Computed values

formula; symmetry; case; method; calculated direct gap Eg,dir [eV]
Li2CuCl3; P-3m1; constrained to the Li2CuBr3 lattice; DFT (PBE); 1.758